DFT (r2SCAN) predicts that Mg₂NOSc₆ [Fm3̄m] has a lightness in the CIE L*a*b* color space of 75, a CIELAB a* of -2, a CIELAB b* (+ yellow, − blue) of 8 and a CIELAB chroma of 9. DFT (r2SCAN) gives Y2RhIrIn4 [Amm2] a lightness in the CIE L*a*b* color space of 75, a CIELAB a* of 4, a CIELAB b* (+ yellow, − blue) of -1 and a CIELAB chroma of 4. DFT (r2SCAN) predicts that AlCoCuSc [F4̄3m] has a lightness in the CIE L*a*b* color space of 75, a CIELAB a* of 6, a CIELAB b* (+ yellow, − blue) of 9 and a CIELAB chroma of 11. DFT (r2SCAN) predicts that Sc3PdGe3 [C2/m] has a lightness in the CIE L*a*b* color space of 74, a CIELAB a* of -1, a CIELAB b* (+ yellow, − blue) of 2 and a CIELAB chroma of 2. DFT (r2SCAN) gives La₂Pt₄Zn₅ [Fmmm] a lightness in the CIE L*a*b* color space of 75, a CIELAB a* of 6, a CIELAB b* (+ yellow, − blue) of 1 and a CIELAB chroma of 6. DFT (r2SCAN) predicts that YbCdGe [P-62m] has a lightness in the CIE L*a*b* color space of 80, a CIELAB a* of -2, a CIELAB b* (+ yellow, − blue) of 1 and a CIELAB chroma of 2. DFT (r2SCAN) predicts that B₂C₄Pa₃ [Immm] has a lightness in the CIE L*a*b* color space of 72, a CIELAB a* of 2, a CIELAB b* (+ yellow, − blue) of 2 and a CIELAB chroma of 3. DFT (r2SCAN) predicts that rock salt PPa has a lightness in the CIE L*a*b* color space of 58, a CIELAB a* of 7, a CIELAB b* (+ yellow, − blue) of -10 and a CIELAB chroma of 12. DFT (r2SCAN) predicts that Ca₂CuN₂Ni [Pmmm] has a lightness in the CIE L*a*b* color space of 60, a CIELAB a* of 3, a CIELAB b* (+ yellow, − blue) of -1 and a CIELAB chroma of 3. DFT (r2SCAN) gives MgPt₂Zn₆ [C2/m] a lightness in the CIE L*a*b* color space of 83, a CIELAB a* of 1, a CIELAB b* (+ yellow, − blue) of 2 and a CIELAB chroma of 2. DFT (r2SCAN) predicts that Al₄Co₃Fe [P4/mmm] has a lightness in the CIE L*a*b* color space of 76, a CIELAB a* of -1, a CIELAB b* (+ yellow, − blue) of 7 and a CIELAB chroma of 7. DFT (r2SCAN) predicts that GeLi [I4₁/amd] has a lightness in the CIE L*a*b* color space of 79, a CIELAB a* of 2, a CIELAB b* (+ yellow, − blue) of -3 and a CIELAB chroma of 3. DFT (r2SCAN) gives B₂Ba₃Pd₇ [R3̄m] a lightness in the CIE L*a*b* color space of 72, a CIELAB a* of 2, a CIELAB b* (+ yellow, − blue) of -2 and a CIELAB chroma of 3. DFT (r2SCAN) gives AgCa₄Ga [C2/c] a lightness in the CIE L*a*b* color space of 86, a CIELAB a* of 0.00, a CIELAB b* (+ yellow, − blue) of 3 and a CIELAB chroma of 3. DFT (r2SCAN) predicts that As₂LaP [Pm] has a lightness in the CIE L*a*b* color space of 71, a CIELAB a* of 0.00, a CIELAB b* (+ yellow, − blue) of 0.00 and a CIELAB chroma of 0.00. DFT (r2SCAN) predicts that Al₄CoNiSc₂ [Amm2] has a lightness in the CIE L*a*b* color space of 78, a CIELAB a* of 1, a CIELAB b* (+ yellow, − blue) of 1 and a CIELAB chroma of 1. DFT (r2SCAN) predicts that Ca₂Ga₄InPd₃ [P4̄m2] has a lightness in the CIE L*a*b* color space of 85, a CIELAB a* of 4, a CIELAB b* (+ yellow, − blue) of 10 and a CIELAB chroma of 11. DFT (r2SCAN) gives Pt₅Si₂Y [Immm] a lightness in the CIE L*a*b* color space of 78, a CIELAB a* of 0.00, a CIELAB b* (+ yellow, − blue) of 3 and a CIELAB chroma of 3. r2SCAN+rVV10 predicts that Ca₂InRh [Cm] has a lightness in the CIE L*a*b* color space of 75, a CIELAB a* of 1, a CIELAB b* (+ yellow, − blue) of 4 and a CIELAB chroma of 4. DFT (r2SCAN) gives AlAu₆Cu₂ [Fmmm] a lightness in the CIE L*a*b* color space of 84, a CIELAB a* of 9, a CIELAB b* (+ yellow, − blue) of 12 and a CIELAB chroma of 15. DFT (r2SCAN) predicts that Ag₃MgPd₁₂ [P4/mmm] has a lightness in the CIE L*a*b* color space of 83, a CIELAB a* of 1, a CIELAB b* (+ yellow, − blue) of 3 and a CIELAB chroma of 3. DFT (r2SCAN) predicts that AuOZr₂ [Cmcm] has a lightness in the CIE L*a*b* color space of 79, a CIELAB a* of -1, a CIELAB b* (+ yellow, − blue) of 7 and a CIELAB chroma of 7. DFT (r2SCAN) gives BSiY [P6̄m2] a lightness in the CIE L*a*b* color space of 79, a CIELAB a* of -4, a CIELAB b* (+ yellow, − blue) of 3 and a CIELAB chroma of 5. DFT (r2SCAN) predicts that Ir₄Ni [R3̄m] has a lightness in the CIE L*a*b* color space of 89, a CIELAB a* of 1, a CIELAB b* (+ yellow, − blue) of 1 and a CIELAB chroma of 2.